DFT results

## Ca3Pt2Ga9 (space group #12), tantalum dopant on a calcium site (16-fold site), site fraction 1/6
HSE12s results
mean density of states in a window of roughly ±0.4 eV centred on EF: 0.248 states/eV per atom

## Nb3In (space group Pm-3n), Ir substituting for In, 1 in 8
HISS results
mean density of states in a window of roughly ±0.4 eV centred on EF: 0.861 states/eV per atom

## (100)-oriented CsK2AsO4 surface (space group #121), thickness t = 6.4 Å
GGA-PBEsol results
calculated band gap: 3.1 eV

## Ni2Cu3Al3 (space group #189), neutral antisite aluminum on the nickel sublattice, supercell size: 24 atoms
HSE results
mean density of states in a window of roughly ±0.4 eV centred on EF: 0.151 states/eV per atom

## La2ZnGe (space group #225)
r2SCAN+D3(BJ) results
mean density of states in a window of roughly ±0.4 eV centred on EF: 0.652 states/eV per atom

## MgZr3Ir2NiAlGa (space group Pm)
r²SCAN results
ΔHf: -0.8 eV atom⁻¹

## CuPN2 (space group #122), niobium dopant on a copper site, site fraction 1/10
DFT-LDA results
remark: doubtful: it includes the strain energy of another functional's geometry
substitution energy E_sub: 3.4 eV

## CsGeTaS5 (space group P-1), (100) surface, 13.2 Å film
DFT-LDA results
calculated smallest valence-to-conduction band gap at the same k-point: 1.322 eV

## In4Se3S2 (space group C2/m), Sb substituting for Se (5-fold site), 11.1% Sb
WC results
mean density of states in a window of roughly ±0.4 eV centred on EF: 0.239 states/eV per atom

## Li3MoO3F3 (space group #146)
PBEsol0 results
calculated band gap: 6.5 eV

## (001)-oriented LiMnF4 surface (space group #14), thickness t = 13.1 Å
LDA+U results
electron affinity (EA): 5.6 eV

## Hf2Ti7MnNb2N12 (space group I4mm), middle pair
PBEsol+DMFT results
largest local d moment surviving at long times in the paramagnet: 4.339 Bohr magnetons
max. d-shell μ_inst: 4.426 Bohr magnetons